monoclinic Ga<sub>3</sub>InAs<sub>3</sub>Sb (Cm), (010) face, d<sub>slab</sub> = 10.4 Å by HSE06+D3(BJ) => electron affinity χ 3.96 eV
aluminum antimonide (AlSb), (110) face, d<sub>slab</sub> = 13.1 Å by SCAN => electron affinity χ 4.26 eV [experimental value: electron affinity 3.65 eV (single crystal, (110) face, photoelectric threshold minus gap)]